Relaxed structures from a DFT study of these cases:
- a single Cu adatom on bare Ge(100), with buckled dimers (p(2×2))
- a 2-atom Cu cluster on bare Ge(100), with buckled dimers (p(2×2))
- a 3-atom Cu cluster on bare Ge(100), with buckled dimers (p(2×2))
- a 4-atom Cu cluster on bare Ge(100), with buckled dimers (p(2×2))
- a 5-atom Cu cluster on bare Ge(100), with buckled dimers (p(2×2))
- a 6-atom Cu cluster on bare Ge(100), with buckled dimers (p(2×2))

They can include metastable forms and reference structures, such as a clean host or a free molecule. Learned potentials proposed many of the starting structures, and made any amorphous part.

A slab (CuGe56H16, net moment 1 μB), relaxed in r2SCAN+rVV10 with the first 32 atoms held:
73
Lattice="11.3135 0 0 0 11.3135 0 0 0 28.2" pbc="T T F"
H 3.683 0.842 2.007
H 9.322 0.855 2
H 4.815 1.974 2.007
H 10.459 1.992 2
H 0.855 3.665 2
H 6.499 3.683 2.007
H 1.992 4.802 2
H 7.63 4.815 2.007
H 3.665 6.512 2
H 9.34 6.499 2.007
H 4.802 7.648 2
H 10.472 7.63 2.007
H 0.842 9.34 2.007
H 6.512 9.322 2
H 1.974 10.472 2.007
H 7.648 10.459 2
Ge 2.828 0 2.938
Ge 8.485 0 2.938
Ge 0 2.828 2.938
Ge 5.657 2.828 2.938
Ge 2.828 5.657 2.938
Ge 8.485 5.657 2.938
Ge 0 8.485 2.938
Ge 5.657 8.485 2.938
Ge 1.414 1.414 4.352
Ge 7.071 1.414 4.352
Ge 4.243 4.242 4.352
Ge 9.899 4.242 4.352
Ge 1.414 7.071 4.352
Ge 7.071 7.071 4.352
Ge 4.243 9.899 4.352
Ge 9.899 9.899 4.352
Ge 11.274 0.04 5.783
Ge 8.519 2.794 5.761
Ge 2.786 2.867 5.757
Ge 0.029 5.626 5.75
Ge 5.63 5.683 5.758
Ge 2.862 8.451 5.763
Ge 8.447 8.528 5.757
Ge 5.687 11.285 5.751
Ge 4.271 1.449 7.047
Ge 9.864 7.043 7.046
Ge 7.074 4.239 7.064
Ge 1.421 9.892 7.078
Ge 9.894 1.419 7.294
Ge 1.392 4.244 7.269
Ge 4.245 7.068 7.272
Ge 7.07 9.921 7.269
Ge 2.852 0.141 8.507
Ge 5.667 2.85 8.453
Ge 8.464 5.647 8.453
Ge 11.172 8.461 8.507
Ge 2.823 5.644 8.714
Ge 5.669 8.491 8.714
Ge 8.473 0.01 8.751
Ge 11.303 2.841 8.751
Cu 1.883 9.431 9.46
Ge 4.207 4.09 10.044
Ge 7.224 7.106 10.044
Ge 1.513 1.444 10.116
Ge 7.071 1.586 10.051
Ge 9.727 4.243 10.051
Ge 9.87 9.8 10.116
Ge 1.447 7.113 10.177
Ge 4.2 9.866 10.177
Ge 4.904 0.755 10.835
Ge 6.343 4.97 10.825
Ge 10.558 6.41 10.834
Ge 0.556 10.758 11.224
Ge 3.225 2.44 11.681
Ge 8.026 3.287 11.665
Ge 8.873 8.088 11.681
Ge 2.39 8.923 11.815

A slab (CuGe56H16), relaxed in PBEsol with the first 32 atoms held:
73
Lattice="11.3135 0 0 0 11.3135 0 0 0 28.2" pbc="T T F"
H 3.683 0.842 2.007
H 9.322 0.855 2
H 4.815 1.974 2.007
H 10.459 1.992 2
H 0.855 3.665 2
H 6.499 3.683 2.007
H 1.992 4.802 2
H 7.63 4.815 2.007
H 3.665 6.512 2
H 9.34 6.499 2.007
H 4.802 7.648 2
H 10.472 7.63 2.007
H 0.842 9.34 2.007
H 6.512 9.322 2
H 1.974 10.472 2.007
H 7.648 10.459 2
Ge 2.828 0 2.938
Ge 8.485 0 2.938
Ge 0 2.828 2.938
Ge 5.657 2.828 2.938
Ge 2.828 5.657 2.938
Ge 8.485 5.657 2.938
Ge 0 8.485 2.938
Ge 5.657 8.485 2.938
Ge 1.414 1.414 4.352
Ge 7.071 1.414 4.352
Ge 4.243 4.242 4.352
Ge 9.899 4.242 4.352
Ge 1.414 7.071 4.352
Ge 7.071 7.071 4.352
Ge 4.243 9.899 4.352
Ge 9.899 9.899 4.352
Ge 11.262 0.047 5.78
Ge 8.512 2.801 5.767
Ge 2.791 2.865 5.767
Ge 0.028 5.631 5.756
Ge 5.625 5.686 5.762
Ge 2.858 8.456 5.764
Ge 8.448 8.527 5.766
Ge 5.681 11.289 5.756
Ge 4.278 1.455 7.078
Ge 7.063 4.244 7.081
Ge 9.853 7.03 7.071
Ge 1.406 9.898 7.077
Ge 9.892 1.425 7.298
Ge 1.397 4.25 7.275
Ge 4.243 7.075 7.28
Ge 7.066 9.923 7.274
Ge 2.856 0.106 8.517
Ge 5.675 2.85 8.489
Ge 8.453 5.64 8.479
Ge 11.186 8.424 8.555
Ge 2.834 5.642 8.73
Ge 5.675 8.487 8.727
Ge 8.467 0.018 8.753
Ge 11.3 2.851 8.75
Cu 1.966 9.306 9.377
Ge 1.541 1.484 10.117
Ge 7.112 1.605 10.089
Ge 4.215 4.093 10.07
Ge 9.722 4.229 10.072
Ge 7.226 7.109 10.069
Ge 9.831 9.786 10.133
Ge 4.221 9.889 10.183
Ge 1.476 7.077 10.251
Ge 4.914 0.803 10.784
Ge 6.372 4.951 10.806
Ge 10.538 6.422 10.771
Ge 0.632 10.693 10.972
Ge 3.242 2.443 11.713
Ge 8.043 3.298 11.723
Ge 8.878 8.07 11.717
Ge 2.392 8.972 11.817

A slab (CuGe56H16), relaxed in rev-vdW-DF2 with the first 32 atoms held:
73
Lattice="11.3135 0 0 0 11.3135 0 0 0 28.2" pbc="T T F"
H 3.683 0.842 2.007
H 9.322 0.855 2
H 4.815 1.974 2.007
H 10.459 1.992 2
H 0.855 3.665 2
H 6.499 3.683 2.007
H 1.992 4.802 2
H 7.63 4.815 2.007
H 3.665 6.512 2
H 9.34 6.499 2.007
H 4.802 7.648 2
H 10.472 7.63 2.007
H 0.842 9.34 2.007
H 6.512 9.322 2
H 1.974 10.472 2.007
H 7.648 10.459 2
Ge 2.828 0 2.938
Ge 8.485 0 2.938
Ge 0 2.828 2.938
Ge 5.657 2.828 2.938
Ge 2.828 5.657 2.938
Ge 8.485 5.657 2.938
Ge 0 8.485 2.938
Ge 5.657 8.485 2.938
Ge 1.414 1.414 4.352
Ge 7.071 1.414 4.352
Ge 4.243 4.242 4.352
Ge 9.899 4.242 4.352
Ge 1.414 7.071 4.352
Ge 7.071 7.071 4.352
Ge 4.243 9.899 4.352
Ge 9.899 9.899 4.352
Ge 11.275 0.038 5.82
Ge 8.514 2.799 5.797
Ge 2.789 2.863 5.797
Ge 0.024 5.631 5.783
Ge 5.625 5.688 5.788
Ge 2.849 8.465 5.804
Ge 8.45 8.524 5.797
Ge 5.682 11.289 5.783
Ge 4.285 1.457 7.133
Ge 7.064 4.249 7.133
Ge 9.857 7.029 7.133
Ge 1.415 9.898 7.186
Ge 1.39 4.245 7.327
Ge 4.238 7.076 7.326
Ge 7.069 9.924 7.328
Ge 9.892 1.422 7.35
Ge 2.865 0.138 8.644
Ge 5.669 2.865 8.574
Ge 8.448 5.644 8.574
Ge 11.176 8.448 8.644
Ge 8.464 0.022 8.838
Ge 11.291 2.849 8.838
Ge 2.815 5.654 8.797
Ge 5.659 8.498 8.797
Cu 1.893 9.42 9.623
Ge 7.098 1.605 10.195
Ge 4.19 4.108 10.175
Ge 9.708 4.216 10.195
Ge 7.205 7.123 10.175
Ge 1.491 1.465 10.26
Ge 9.848 9.822 10.26
Ge 1.46 7.082 10.352
Ge 4.231 9.853 10.352
Ge 4.905 0.784 10.977
Ge 6.341 4.972 11.002
Ge 10.529 6.408 10.977
Ge 0.558 10.756 11.369
Ge 3.194 2.48 11.861
Ge 8.046 3.267 11.893
Ge 8.833 8.119 11.861
Ge 2.402 8.912 12.02

A slab (Cu5Ge56H16, net moment 1 μB), relaxed in r2SCAN+rVV10 with the first 32 atoms held:
77
Lattice="11.3135 0 0 0 11.3135 0 0 0 28.2" pbc="T T F"
H 3.683 0.842 2.007
H 9.322 0.855 2
H 4.815 1.974 2.007
H 10.459 1.992 2
H 0.855 3.665 2
H 6.499 3.683 2.007
H 1.992 4.802 2
H 7.63 4.815 2.007
H 3.665 6.512 2
H 9.34 6.499 2.007
H 4.802 7.648 2
H 10.472 7.63 2.007
H 0.842 9.34 2.007
H 6.512 9.322 2
H 1.974 10.472 2.007
H 7.648 10.459 2
Ge 2.828 0 2.938
Ge 8.485 0 2.938
Ge 0 2.828 2.938
Ge 5.657 2.828 2.938
Ge 2.828 5.657 2.938
Ge 8.485 5.657 2.938
Ge 0 8.485 2.938
Ge 5.657 8.485 2.938
Ge 1.414 1.414 4.352
Ge 7.071 1.414 4.352
Ge 4.243 4.242 4.352
Ge 9.899 4.242 4.352
Ge 1.414 7.071 4.352
Ge 7.071 7.071 4.352
Ge 4.243 9.899 4.352
Ge 9.899 9.899 4.352
Ge 8.533 2.763 5.725
Ge 2.859 8.446 5.739
Ge 5.652 0.009 5.773
Ge 11.289 0.029 5.769
Ge 2.772 2.893 5.797
Ge 0.032 5.634 5.783
Ge 5.609 5.688 5.751
Ge 8.463 8.52 5.762
Ge 7.05 4.178 6.988
Ge 4.156 1.384 7.115
Ge 9.919 7.101 7.109
Ge 1.445 9.903 7.052
Ge 7.065 9.916 7.241
Ge 9.922 1.457 7.271
Ge 1.402 4.281 7.337
Ge 4.207 7.054 7.252
Ge 8.492 5.513 8.372
Ge 0.056 8.573 8.514
Ge 5.655 2.968 8.567
Ge 5.517 8.548 8.689
Ge 2.769 11.133 8.671
Ge 8.51 0.079 8.765
Ge 11.304 2.848 8.793
Ge 2.756 5.761 8.818
Cu 4.827 0.89 9.359
Cu 7.921 9.073 9.522
Cu 9.663 7.162 9.781
Ge 6.997 6.792 9.858
Ge 1.316 1.222 10.144
Ge 4.325 4.354 10.145
Ge 9.945 4.465 10.145
Cu 4.284 9.921 10.121
Ge 10.091 9.963 10.128
Ge 1.293 7.283 10.225
Ge 7.026 1.438 10.284
Ge 7.733 3.707 10.959
Ge 3.395 2.236 11.052
Cu 6.175 8.657 11.248
Ge 2.218 9.43 11.266
Ge 6.012 5.407 11.736
Ge 5.051 0.541 11.779
Ge 10.759 6.283 11.818
Ge 8.689 8.258 11.756
Ge 0.297 10.993 11.873
Ge 4.397 9.499 12.609

A slab (Cu5Ge56H16), relaxed in r2SCAN+rVV10 with the first 32 atoms held:
77
Lattice="11.3135 0 0 0 11.3135 0 0 0 28.2" pbc="T T F"
H 3.683 0.842 2.007
H 9.322 0.855 2
H 4.815 1.974 2.007
H 10.459 1.992 2
H 0.855 3.665 2
H 6.499 3.683 2.007
H 1.992 4.802 2
H 7.63 4.815 2.007
H 3.665 6.512 2
H 9.34 6.499 2.007
H 4.802 7.648 2
H 10.472 7.63 2.007
H 0.842 9.34 2.007
H 6.512 9.322 2
H 1.974 10.472 2.007
H 7.648 10.459 2
Ge 2.828 0 2.938
Ge 8.485 0 2.938
Ge 0 2.828 2.938
Ge 5.657 2.828 2.938
Ge 2.828 5.657 2.938
Ge 8.485 5.657 2.938
Ge 0 8.485 2.938
Ge 5.657 8.485 2.938
Ge 1.414 1.414 4.352
Ge 7.071 1.414 4.352
Ge 4.243 4.242 4.352
Ge 9.899 4.242 4.352
Ge 1.414 7.071 4.352
Ge 7.071 7.071 4.352
Ge 4.243 9.899 4.352
Ge 9.899 9.899 4.352
Ge 8.514 2.806 5.75
Ge 11.261 0.055 5.754
Ge 2.801 2.863 5.758
Ge 0.04 5.61 5.765
Ge 5.614 5.693 5.766
Ge 2.875 8.453 5.778
Ge 8.436 8.529 5.755
Ge 5.686 11.274 5.758
Ge 9.847 7.033 7.029
Ge 1.426 9.959 7.04
Ge 4.283 1.448 7.061
Ge 7.03 4.207 7.057
Ge 9.89 1.441 7.269
Ge 1.458 4.259 7.296
Ge 4.247 7.067 7.323
Ge 7.052 9.889 7.28
Ge 0.188 8.283 8.376
Ge 2.935 0.03 8.492
Ge 5.699 2.788 8.507
Ge 8.394 5.612 8.478
Ge 8.484 0.003 8.7
Ge 0.042 2.819 8.729
Ge 5.702 8.445 8.796
Ge 2.879 5.624 8.862
Cu 0.668 6.216 9.71
Cu 2.396 7.93 9.702
Cu 1.142 10.161 9.697
Cu 9.681 7.269 9.769
Ge 9.953 9.801 9.973
Ge 6.959 1.356 10.094
Ge 4.478 4.209 10.113
Ge 10.037 4.474 10.073
Ge 4.118 9.89 10.09
Ge 1.368 1.276 10.189
Ge 7.197 6.999 10.189
Ge 3.587 2.031 10.894
Ge 7.856 3.566 10.877
Cu 0.258 8.269 11.13
Ge 5.226 0.307 11.677
Ge 6.176 5.213 11.724
Ge 2.125 6.441 11.798
Ge 8.918 8.245 11.902
Ge 0.254 10.838 11.908
Ge 10.738 6.106 12.008
Ge 2.429 9.112 11.965

A slab (Cu6Ge56H16), relaxed in r2SCAN+rVV10 with the first 32 atoms held:
78
Lattice="11.3135 0 0 0 11.3135 0 0 0 28.2" pbc="T T F"
H 3.683 0.842 2.007
H 9.322 0.855 2
H 4.815 1.974 2.007
H 10.459 1.992 2
H 0.855 3.665 2
H 6.499 3.683 2.007
H 1.992 4.802 2
H 7.63 4.815 2.007
H 3.665 6.512 2
H 9.34 6.499 2.007
H 4.802 7.648 2
H 10.472 7.63 2.007
H 0.842 9.34 2.007
H 6.512 9.322 2
H 1.974 10.472 2.007
H 7.648 10.459 2
Ge 2.828 0 2.938
Ge 8.485 0 2.938
Ge 0 2.828 2.938
Ge 5.657 2.828 2.938
Ge 2.828 5.657 2.938
Ge 8.485 5.657 2.938
Ge 0 8.485 2.938
Ge 5.657 8.485 2.938
Ge 1.414 1.414 4.352
Ge 7.071 1.414 4.352
Ge 4.243 4.242 4.352
Ge 9.899 4.242 4.352
Ge 1.414 7.071 4.352
Ge 7.071 7.071 4.352
Ge 4.243 9.899 4.352
Ge 9.899 9.899 4.352
Ge 2.837 2.805 5.739
Ge 11.31 5.657 5.738
Ge 11.305 0.02 5.758
Ge 8.494 2.814 5.769
Ge 5.626 5.694 5.812
Ge 2.836 8.481 5.773
Ge 8.464 8.513 5.778
Ge 5.691 11.293 5.752
Ge 4.237 1.361 7.11
Ge 1.319 4.14 7.109
Ge 6.986 4.164 7.134
Ge 10.039 7.208 7.112
Ge 1.52 10.016 7.113
Ge 9.862 1.388 7.207
Ge 4.193 7.061 7.296
Ge 7.042 9.883 7.256
Ge 0.21 8.575 8.519
Ge 11.257 2.797 8.627
Ge 2.606 5.495 8.621
Ge 2.939 11.256 8.63
Ge 8.458 0.013 8.673
Ge 5.561 2.708 8.664
Ge 5.488 8.703 8.783
Ge 8.809 6.22 8.932
Cu 7.414 4.377 9.422
Cu 4.354 6.548 9.822
Ge 1.453 1.42 9.952
Cu 6.764 6.811 9.999
Ge 9.918 9.804 9.96
Ge 3.976 3.928 10.141
Ge 9.766 4.085 10.141
Ge 1.446 7.104 10.093
Ge 7.015 1.359 10.156
Cu 4.304 10.194 10.229
Ge 10.562 6.233 11.044
Ge 8.651 7.95 11.019
Cu 6.27 8.901 11.112
Ge 0.46 10.847 11.158
Ge 6.03 4.782 11.389
Cu 3.179 8.022 11.439
Ge 7.993 3.112 11.692
Ge 2.479 2.772 11.791
Ge 6.045 11.133 11.873
Ge 3.829 0.685 11.982
Ge 5.175 6.91 12.077
Ge 2.423 10.032 12.3
